crystal & space group & system & method & remark & result \\
\hline
zinc-blende TlBi(110) slab & - & 19.4 Å film & DFT (r2SCAN) & doubtful: the cells may differ in a second way, such as a distortion that only some of them made, so their differences needn't come from the stated change & density of states within about 0.2 eV of the Fermi level 0.160 states/eV per atom \\
cobalt metal (Co) & - & (0001) film, about 12 Å thick, with Cu for the outermost Co & DFT (PBE) & - & density of states within about 0.2 eV of the Fermi level 0.758 states/eV per atom; spin polarisation near the Fermi level -55.78 %; largest spin moment on one atom 1.651 μB \\
GaAlNAs & P3m1 & - & DFT (r2SCAN) & - & density of states within about 0.2 eV of the Fermi level 0.086 states/eV per atom \\
InAl3 & No. 194 & - & AM05 & doubtful & density of states within about 0.2 eV of the Fermi level 0.384 states/eV per atom \\
tetragonal WSi2 & I4/mmm & (100) surface, 4.8 Å film & DFT (PBE) & - & density of states within about 0.2 eV of the Fermi level 0.863 states/eV per atom \\
PbGeCTe & R3m & sheet, 2 layers & DFT (LDA) & - & density of states within about 0.2 eV of the Fermi level 0.240 states/eV per atom \\
In & I4/mmm & (101) surface, 16.6 Å film & MS2 & - & density of states within about 0.2 eV of the Fermi level 0.495 states/eV per atom \\
thorium disilicide (ThSi2) & No. 141 & (110) surface plane, 4.3 Å film & DFT (r2SCAN) & - & density of states within about 0.2 eV of the Fermi level 0.521 states/eV per atom \\
LaScSb(100) slab & No. 139 & 6.7 Å film & DFT (PBEsol) & - & density of states within about 0.2 eV of the Fermi level 1.512 states/eV per atom \\
NbTi & Cmmm & - & DFT (LDA) & - & density of states within about 0.2 eV of the Fermi level 1.653 states/eV per atom; mean Fermi velocity 3.720 10⁵ m/s \\
W3Re(010) slab & No. 71 & 6.6 Å film & DFT (r2SCAN) & - & density of states within about 0.2 eV of the Fermi level 0.734 states/eV per atom \\
W3Mn & R-3m & (0001) surface, 5.3 Å film & DFT (LDA) & - & density of states within about 0.2 eV of the Fermi level 0.853 states/eV per atom; spin polarisation near the Fermi level 7.04 %; largest spin moment on one atom 2.213 μB \\
MnP-type FeP & Pnma & (100) surface, 7.6 Å film & DFT (PBEsol) & not the ground state & density of states within about 0.2 eV of the Fermi level 0.787 states/eV per atom; spin polarisation near the Fermi level -20.20 %; largest spin moment on one atom 1.097 μB \\
γ-titanium monoaluminide(110) slab & No. 123 & 8.0 Å film & WC & - & density of states within about 0.2 eV of the Fermi level 1.111 states/eV per atom \\
sodium thallide (NaTl) & - & (110) film, about 8 Å thick, with La for the outermost Na & DFT (PBE) & - & density of states within about 0.2 eV of the Fermi level 0.687 states/eV per atom \\
Fe2Ni3(001) slab & No. 71 & 12.6 Å film & DFT (LDA) & - & density of states within about 0.2 eV of the Fermi level 1.004 states/eV per atom; spin polarisation near the Fermi level -68.66 %; largest spin moment on one atom 2.680 μB \\